formula & system & theory & remark & initial-state O 1s core-level shift (CLS, binding-energy scale) from the perfect lattice for one atom in the shell 2.3 Å from the defect center, ranked 3rd of the shell's 3 site classes by decreasing value [eV] & oxygen 1s initial-state chemical shift in binding energy, referenced to the perfect lattice, for the atom with the 2nd highest value among 3 distinct kinds lying 2.3 Å from the centre of the defect [eV] & initial-state O 1s BE shift vs. pristine bulk (one atom at 2.3 Å from the defect center, highest-valued of 3 distinct environments there) [eV] & initial-state O 1s core-level binding energy shift relative to the pristine crystal for an atom 2.6 Å from the defect center [eV] & initial-state O 1s core-level shift (CLS, binding-energy scale) from the perfect lattice for one atom in the shell 3.2 Å from the defect center, ranked 3rd of the shell's 3 site classes by decreasing value [eV] & initial-state O 1s core-level binding-energy shift relative to the perfect crystal, averaged over 2 atoms 3.2 Å from the defect center (2nd highest value among 3 site types at that distance) [eV] \\
\hline
baddeleyite-type hafnium oxide & complex of the oxygen vacancy and indium incorporated on the hafnium sublattice (V_O–In_Hf), net charge -3, at the O lattice position having 3 Hf atoms 2.04 to 2.14 Å away & DFT-r2SCAN & such values missed their lab check & -0.85 & -0.76 & -0.63 & -0.91 & -1.10 & -0.53 \\